DFT results

ZnBe<sub>15</sub>O<sub>16</sub> (R3m, no. 160) was studied in HSE06, where its calculated VBM–CBM gap equals 3.71 eV.
Within r2SCANh, TiZnSb<sub>2</sub> (I-42d, no. 122) is found to have a calculated VBM–CBM gap of 1.10 eV.
ordered Ga<sub>0.5</sub>Al<sub>0.5</sub>BO<sub>3</sub> (P2/c, no. 13) was studied in r²SCAN, where its calculated VBM–CBM gap equals 5.84 eV.
Within HSE06, HgBe4Te4S (R3m) is found to have a calculated VBM–CBM gap of 1.84 eV.
Within HSE06, ZrAuAl (F-43m, no. 216) is found to have a calculated VBM–CBM gap of 0.86 eV.
Within r²SCAN, Ti<sub>6</sub>Os<sub>5</sub>Cd (P4/mmm, no. 123) is found to have a calculated VBM–CBM gap of 0.00 eV.
Within GW (G₀W₀@r2SCAN), BeP2 (Pna21) (start: r²SCAN) is found to have a calculated VBM–CBM gap of 2.20 eV.
Within r2SCAN+rVV10, Li2CuP (F-43m) is found to have a calculated VBM–CBM gap of 1.45 eV.
BaMg<sub>3</sub>Ag<sub>2</sub> (P6/mmm, no. 191) was studied in r²SCAN, where its calculated VBM–CBM gap equals 0.00 eV.
Within HSE06, LaIr4Sn3Sb9 (R3) is found to have a calculated VBM–CBM gap of 0.47 eV.
Within r2SCAN+U, SrLaGd2Cu2TaO10 (P-1) is found to have a calculated VBM–CBM gap of 1.38 eV.
Within HSE06, Sr<sub>2</sub>ThNb<sub>2</sub>WO<sub>12</sub> (C2/c, no. 15) is found to have a calculated VBM–CBM gap of 5.28 eV.